Computed values

At the hybrid DFT (HSE06) level, Hf2ZrSiO8 [P-42m, tetragonal] shows a volume of 10.3 Å^3/atom.